When adsorbed TMA on clean rhodium (111) (non-dissociative adsorption, θ = 1.01 nm⁻²) is calculated with r2SCAN+rVV10, the shortest Al-Rh bond length between adsorbate and surface is 2.46 Å, the shortest C-Rh bond length between adsorbate and surface is 2.15 Å, the largest adsorption-induced change in Al-C bond length is 0.345 Å and the largest adsorption-induced change in C-H bond length is 0.010 Å. We ran rev-vdW-DF2 on Al(N(CH3)2)3(ads) on RhAl(110) terminated by a mixed Al/Rh layer and found that its minimum adsorbate–surface Al–Rh distance is 2.45 Å, its shortest bond from adsorbate Al to surface Al is 2.95 Å, its minimum adsorbate–surface N–Al distance is 2.05 Å, its longest Al-N bond length in the adsorbate is 2.01 Å and its longest C-N bond length in the adsorbate is 1.49 Å.